Calculated properties

With HISS, we obtain for the (100) surface of Pt4Pd4Bi in I4/mmm (8.5 Å film) (remark: doubtful: the average over energy may be far from the value at the Fermi level itself, and can even change the other way) an electronic DOS in a window of about ±0.2 eV centered on the Fermi energy of 0.424 states/eV per atom.